Calculations on HgZn3S2Se2 (Pm) with MACE-MPA-0 (machine-learned potential) yield a formation energy from the elements of -0.60 eV/atom.
With LDA, we obtain for Sr3Ca3SiS8 (R-3m) (remark: doubtful: it includes the strain energy of another functional's geometry) a formation energy from the elements of -1.91 eV/atom.
With OFR2, we obtain for LaTiPt2Zn (I-4m2) (remark: doubtful: it includes the strain energy of another functional's geometry) a formation energy from the elements of -0.89 eV/atom.
Calculations on Ba2Rh2Zn (R-3m) with PBEsol yield a formation energy from the elements of -0.26 eV/atom.
Calculations on chalcopyrite CdSiAs2 (I-42d) with MS-B86bl (remark: doubtful: it includes the strain energy of another functional's geometry) yield a formation energy from the elements of -0.11 eV/atom. Experimentally, it has a formation enthalpy of -74.5 kJ/mol.
With MACE-MPA-0 (machine-learned potential), we obtain for Ag2InAlO2Se2 (P1) a formation energy from the elements of -0.98 eV/atom.
With r2SCAN, we obtain for K2ScO6Cl (Fm-3m) a formation energy from the elements of -1.10 eV/atom.
Calculations on Ti2CoIr3 (R-3m) with LDA (remark: doubtful: it includes the strain energy of another functional's geometry) yield a formation energy from the elements of -0.44 eV/atom.